First-principles data

According to PBEsol, orthorhombic YNbIr₂Sb₂ [Pmn2₁] has a K0 of 146 GPa. At the PET-MAD-S 1.6 (machine-learned potential) level, orthorhombic In₄Al₄N₂AsP₅ [Imm2] shows a K0 of 82 GPa.